Computed values

[r²SCAN] TiZn2Ga in No. 123: CIELAB lightness L* = 76, color coordinate a* = -3, CIELAB b* = 5, chroma C* = 6
[r2SCAN+rVV10] Ba2ScP2 in Ibam: CIELAB lightness L* = 55, color coordinate a* = -1, CIELAB b* = -9, chroma C* = 9
[r²SCAN] Zr5AsP4 in Immm: CIELAB lightness L* = 67, color coordinate a* = 1, CIELAB b* = -4, chroma C* = 4
[r²SCAN] HfRuSi2 in No. 71: CIELAB lightness L* = 72, color coordinate a* = 1, CIELAB b* = 3, chroma C* = 4
[r²SCAN] CaYCuSi3 in No. 69: CIELAB lightness L* = 73, color coordinate a* = -2, CIELAB b* = 5, chroma C* = 5
[r²SCAN] Ta2NiRh in P4mm: CIELAB lightness L* = 79, color coordinate a* = 3, CIELAB b* = -4, chroma C* = 5
[r²SCAN] La2Pd4Sb3P in P-4m2: CIELAB lightness L* = 74, color coordinate a* = -1, CIELAB b* = 2, chroma C* = 2
[r2SCAN+rVV10] Ba3Au2Sb2 in No. 12: CIELAB lightness L* = 65, color coordinate a* = -1, CIELAB b* = -4, chroma C* = 4